* Ru3CuGa4 in R-3m: r²SCAN density of states within about 0.2 eV of the Fermi level 0.255 states/eV per atom
* plutonium selenide PuSe2 in P4/nmm, +0.5% biaxial strain in the (001) plane: TASK density of states within about 0.2 eV of the Fermi level 0.906 states/eV per atom, spin polarisation near the Fermi level 85.99 %, largest spin moment on one atom 5.171 μB